With r2SCAN+rVV10, we obtain for the reaction O-[C4H12NSi]* + Ti(NMe2)4 → O-Ti(NMe2)3* + [C4H12NSi]NMe2 (Ti(NMe2)4 = tetrakis(dimethylamido)titanium) at a full inhibitor layer of bis(dimethylamino)dimethylsilane (bound by SiMe2(NMe2)2 + H* → SiC4H12N* + C2H7N; 2.1 per nm²), less one molecule per cell, on amorphous SiO2 with 4.1 OH per nm² (1.45 nm² cell) (remark: an unconfirmed saddle; one patch of a glass that a learned potential made; the reference layer relaxed to a lower form; the slab has a lower form) a d(Si–N) of the reacting pair at the TS of 2.22 angstrom, a d(Ti–O) of the reacting pair at the TS of 2.89 angstrom, a d(Si–O) of the reacting pair at the TS of 1.71 angstrom and a d(Ti–N) of the reacting pair at the TS of 2.10 angstrom.